ZnMgO2 (space group P3m1), P3m1 configuration, 33% heteroatomic pairs by rigid-ion Morse (force field) => volume per atom 11.8 A^3/atom
CdMnSSe (space group P3m1), spins alternating (10-11) planes by PBE => largest on-site spin moment 4.184 Bohr magnetons, total energy relative to the ferromagnetically initialized calculation -121.8 meV per Mn atom
Cd6SSe3Te2 (space group P3m1) by PBEsol => volume per atom 29.6 A^3/atom
SiO2 (silica) (space group Pccn), +3% (100) biaxial strain, out-of-plane dimension fixed by r2SCAN => directional harmonic mean hole mass ⟨1/m_h*⟩⁻¹ 2.646 mₑ, average in-plane normal stress (+ tensile, − compressive) 8.181 GPa